Within MACE-MPA-0 (machine-learned potential), YLuAl2O6 (space group P-3m1) is found to have an atomic volume of 11.7 Å^3/atom.
Ta2Si (space group I4/mmm) was studied in vdW-DF, where its atomic volume equals 17.1 Å^3/atom.
L12 PtNi3 (space group Pm-3m) (↑↓↑↓ spin stacking of (111) planes) was studied in PBEsol, where its atomic volume equals 11.5 Å^3/atom.
tetragonal Ni3 Pd1 Pt4 (space group I4/mmm) (+1.5% (110) biaxial strain) was studied in PBEsol, where its atomic volume equals 13.6 Å^3/atom.